{"compound": "IrRu3Zr2", "space_group": "R-3m", "method": "PBEsol+DMFT", "largest local d moment surviving at long times in the paramagnet [μ_B]": 0.182, "maximum instantaneous local moment of a d shell [μ_B]": 1.563, "m*/m_band": 1.164}
{"compound": "ordered Zr0.75Ti0.25O2", "space_group": "P-43m", "method": "PBEsol+DMFT", "largest local d moment surviving at long times in the paramagnet [μ_B]": 0.042, "maximum instantaneous local moment of a d shell [μ_B]": 1.180}